Simulation summary

TmBS3 (P63/m) | DFT-r2SCAN | ρ$_{calc}$: 4.20 g cm⁻³ | E$_{hull}$ (compound itself excluded from the hull): 122 meV per atom